First-principles data

- AsPTiZr [P6_3mc]: DFT (r2SCAN) CIELAB lightness L* 75, CIELAB a* (+ red, − green) 0.00, CIELAB b* 3, C* value in CIELAB color space 3
- BaBr6Ge2 [C2/m]: r2SCAN + SOC valence-band spin splitting 0.00 meV, valence-band spin-splitting coefficient α 0.00 eV Å, magnitude of the conduction-band spin splitting 0.00 meV, coefficient α of the linear-in-k spin splitting in the conduction band 0.00 eV Å